Calculations on a free-standing (101) film of 8 cation layers cut from polar orthorhombic (Pca21) ZrO2 (polar axis c, with 1 × (O added as a peroxide) on each face per 37 Å² cell) with r2SCAN+rVV10 (remark: not checked against measurements; it may have no barrier to the lower form; only metastable) yield a normalised mid-film polar displacement δ/δ_bulk along the bulk displacement direction of 49 %, an absolute in-plane polar displacement of the cations with respect to the anions at mid-film of 0.136 Å and a mid-slab polar offset of cations from anions in the direction of the positive surface of 0.065 Å.